First-principles data

| formula | symmetry | case | method | remark | result |
|---|---|---|---|---|---|
| orthorhombic SrBi2Ta2O9 | Cmc21, No. 36 | C(Ta), each chemical potential set to the energy per atom of the pure element | rev-vdW-DF2 with HSE06 band edges | not checked against measurements | defect formation energy E^f for a mid-gap Fermi level 7.79 eV; equilibrium charge state for a mid-gap Fermi level -1 e |
| BiSbTe3 | P2/m, No. 10 | As(Bi), ordered alloy, chemical potentials referenced to the elemental phases | rev-vdW-DF2 with HSE06 band edges | an unsure finite-size correction; not checked against measurements | defect formation energy E^f for a mid-gap Fermi level 0.56 eV; equilibrium charge state for a mid-gap Fermi level 0.00 e |
| CuAu-ordered GaAlAs2 | - | Pt(i), ordered alloy, chemical potentials referenced to the elemental phases | HSE06 | a lower state may be missing; a hybrid suits this metal reservoir poorly; not checked against measurements | defect formation energy E^f for a mid-gap Fermi level 1.27 eV; equilibrium charge state for a mid-gap Fermi level 0.00 e; defect formation energy at the valence band maximum (q = 0) 1.27 eV |
| InAl3As4 | P-43m, No. 215 | Pb(Al), ordered alloy, chemical potentials referenced to the elemental phases | rev-vdW-DF2 with HSE06 band edges | not checked against measurements | defect formation energy E^f for a mid-gap Fermi level 2.06 eV; equilibrium charge state for a mid-gap Fermi level 1 e |